DFT results

| compound | symmetry | case | functional | remark | result | lab value |
|---|---|---|---|---|---|---|
| SrYAlGa3 intermetallic | R3m, No. 160 | - | GGA-PBEsol | - | calculated E_gap 0.00 eV | - |
| ordered Mg0.6Zn0.4O | C2/m, No. 12 | - | r2SCANh | - | calculated E_gap 4.26 eV | - |
| Ti3Cu2Al | P4/mmm | - | HSE | - | calculated E_gap 0.00 eV | - |
| SrCuO6I | P312, No. 149 | +0.75% [1-100] uniaxial strain | SevenNet-0+D3(BJ) (machine-learned potential) | - | lowest zone-centre optic mode frequency (negative when imaginary) 109.3 cm-1 | - |
| Sr2Ru4Si3Ge | Amm2 | at 10 GPa | GGA-PBEsol | - | density of electronic states g(E) within roughly 0.2 eV on either side of the Fermi level 0.388 states/eV per atom | - |
| lithium copper scandium selenide LiCuSc2Se4 | I-42m, No. 121 | - | r²SCAN | doubtful | mh* (harmonic average over directions) 2.035 mₑ | - |
| strontium tin oxide SrSn3O4 | P-62c, No. 190 | - | GGA-PBEsol | - | mh* (harmonic average over directions) 0.843 mₑ; VRH shear modulus G 22.00 GPa; E_VRH 56.78 GPa; C11 59.26 GPa; C12 39.13 GPa | - |
| γ-InSe | - | external pressure of 1.5 GPa | B1WC | - | calculated E_gap 1.10 eV | InSe (γ, R3m) at ambient pressure: band gap 1.25 eV (single crystal, 298 K, PL peak energy, exfoliated multilayer flake about 20 nm thick, photoluminescence) |
| ScAlPAs | P-4m2 | - | LDA | - | mh* (harmonic average over directions) 0.799 mₑ | - |
| HfRhPdCu | Pmmm | - | SCAN+rVV10 | - | calculated E_gap 0.00 eV | - |
| Al3GaPAs2Sb | P1 | - | HSE | - | D_calc 3.966 g/cm^3; mean NN distance 2.446 Å; lattice constant a 5.749 Å; unit-cell edge length b 5.749 Å; cell length c 7.032 Å; average distance from Ga to its 4 nearest neighbors 2.493 Å | - |
| KLaSe2 | P63/mmc | - | RS-DDH | - | calculated minimum direct energy gap 3.833 eV | - |
| monoclinic ZrO2 | P21/c | - | r²SCAN | - | lowest zone-centre optic mode frequency (negative when imaginary) 102.7 cm-1; isotropic average of the lattice thermal conductivity tensor at 300 K 10.49 W/m-K; average κL at 300 K (isotopically pure) 10.60 W/m-K | thermal conductivity 7.1 W/(m K) (monoclinic, ceramic, 298 K) |
| LiCuGa2Se2S2 | C2 | - | GGA-PBEsol | - | ΔHf -0.74 eV per atom | - |
| zirconium titanium nickel silicide Zr2TiNiSi4 | Pm, No. 6 | - | r²SCAN | - | volume 15.4 Å3/atom | - |
| magnesium molybdenum selenide MgMoSe4 | C2/c, No. 15 | (010) biaxial strain, ε = +1.5% | r2SCAN+rVV10 | - | strain energy per atom 2.627 meV atom⁻¹; average in-plane normal stress (+ tensile, − compressive) 1.198 GPa | - |
| In3GaB2Sb6 | P3m1 | - | PET-OMat-S+D3(BJ) (machine-learned potential) | - | C44 15.50 GPa; isotropic Poisson ratio (VRH) 0.332; empirical Vickers hardness estimate 2.868 GPa; speed of sound (longitudinal, polycrystalline) 3.599 km/s; transverse wave speed cT in a polycrystalline solid 1.806 km/s; elastic Debye temperature θD 199.3 K | - |
| Mg4Nb2Pd3Au3 intermetallic | I4/mmm, No. 139 | - | r2SCAN+D3(BJ)+SOC | - | ΔHf -0.51 eV per atom | - |
| AgCuMgSnTe4 | I-4, No. 82 | -2% [001] uniaxial strain | r2SCAN+D3(BJ)-ATM | - | volume 31.1 Å3/atom | - |
| lutetium nickel germanide LuNi2Ge2 | Fmmm, No. 69 | - | AM05 | - | density of electronic states g(E) within roughly 0.4 eV on either side of the Fermi level 0.642 states/eV per atom | - |
| In7P2AsSb4 | R3m, No. 160 | - | r²SCAN | - | lowest zone-centre optic mode frequency (negative when imaginary) 22.56 cm-1; isotropic average of the lattice thermal conductivity tensor at 300 K 9.810 W/m-K; κph(300 K) perpendicular to the c axis 10.48 W/m-K; average κL at 300 K (isotopically pure) 9.848 W/m-K | - |
| ordered Hg0.125Zn0.875S0.75Te0.25 | P3m1, No. 156 | (0001) biaxial strain, ε = +1% | r²SCAN | - | calculated minimum direct energy gap 0.494 eV | - |
| CuInSn intermetallic | P6_3mc, No. 186 | - | r²SCAN | - | electrical resistivity at 300 K 13.4 uOhm cm | - |
| Rb2NaInI3Cl | Pm | - | HSE | - | calculated E_gap 3.53 eV | - |